DFT results

Crystal & Symmetry & Method & Magnetic moment [μB/atom] \\
\hline
BaB$_6$ & #221 & PBE & 0.00 \\